With r²SCAN+rVV10, we obtain for a loss peak (mostly the antisymmetric deformation of CH3 bonded to Si) in the infrared difference spectrum (after less before, reacting groups only, field normal to the surface, 20 cm-1 line width) of the step O-SiMe3* + HfCl4 → O-HfCl3* + SiMe3Cl (earlier: SiMe3(NMe2) binds at O-H and loses NMe2 as HNMe2) on low-cristobalite SiO<sub>2</sub>(101) (single-silanol coverage: 4.9 nm⁻²) (slab model with a cell area of 1.6 nm²) (remark: such values missed their lab check in r2SCAN+rVV10; the product may have lower forms) a vibrational frequency in the harmonic approximation of 1464 cm^-1.